{"compound": "Zr5Ge2Sb2", "space_group": "Cmce", "system": "(100) surface", "method": "the study of adsorption in HSE06 (starting from r2SCAN's structures)", "adsorption energy of H by HSE06 [eV]": -0.77, "adsorption energy of OH by HSE06 [eV]": -1.672, "adsorption energy of H less that of OH by HSE06 [eV]": 0.90}
{"compound": "Cu4Li3", "space_group": "R3, No. 146", "system": "(11-20) surface", "method": "the study of adsorption in HSE06 (starting from r2SCAN's structures)", "remark": "on one of two sides that nearly tie", "adsorption energy of H by HSE06 [eV]": -0.45, "adsorption energy of S by HSE06 [eV]": -2.35, "adsorption energy of H less that of S by HSE06 [eV]": 1.90}
{"compound": "monoclinic Cu2GeS3", "space_group": "Cc, No. 9", "system": "(010) surface", "method": "the study of adsorption in HSE06 (starting from r2SCAN's structures)", "remark": "at this coverage", "adsorption energy of H by HSE06 [eV]": 0.26}
{"compound": "Ir8Ni", "space_group": "I4/mmm, No. 139", "system": "(301) surface", "method": "the study of adsorption in HSE06 (starting from r2SCAN's structures)", "adsorption energy of H by HSE06 [eV]": -0.71, "adsorption energy of CO by HSE06 [eV]": -2.318, "adsorption energy of H less that of CO by HSE06 [eV]": 1.61}
{"compound": "rocksalt HfN", "system": "(100) surface", "method": "the study of adsorption in HSE06 (starting from r2SCAN's structures)", "adsorption energy of H by HSE06 [eV]": -0.66, "adsorption energy of Cl by HSE06 [eV]": -2.65, "adsorption energy of H less that of Cl by HSE06 [eV]": 1.99}
{"compound": "V8TiHf3", "space_group": "Cm, No. 8", "system": "(20-1) surface", "method": "the study of adsorption in HSE06 (starting from r2SCAN's structures)", "adsorption energy of H by HSE06 [eV]": -1.04}
{"compound": "InTi2N MAX phase", "system": "(10-10) surface", "method": "the study of adsorption in HSE06 (starting from r2SCAN's structures)", "adsorption energy of H by HSE06 [eV]": -0.58, "adsorption energy of OH by HSE06 [eV]": -1.35, "adsorption energy of H less that of OH by HSE06 [eV]": 0.77}
{"compound": "Ca5Al2Sb6", "space_group": "Pbam", "system": "(110) surface, slab: large", "method": "the study of adsorption in HSE06 (starting from r2SCAN+rVV10's structures)", "adsorption energy of H by HSE06 [eV]": -0.41}